Calculated properties

a mean-field microkinetic model on r2SCAN+rVV10//rev-vdW-DF2 (worse than guessing on published processes) predicts that thermal-mode ALD Mo on Mo(111) (precursor: MoO2Cl2, co-reactant: N2H4) (doses: 10 Pa for 2 s then 100 Pa for 10 s, with 5 s purges) (remark: this model missed its lab check; saturation is unsure, as dense layers rebuild the surface; no growth of Mo, with solid MoO2 favoured; that may be false, as this functional puts deposition too far uphill) has a net growth per cycle (GPC) of Mo at 300 °C of 0.00 atoms/nm² and a net growth per cycle (GPC) of Mo at 400 °C of 0.00 atoms/nm².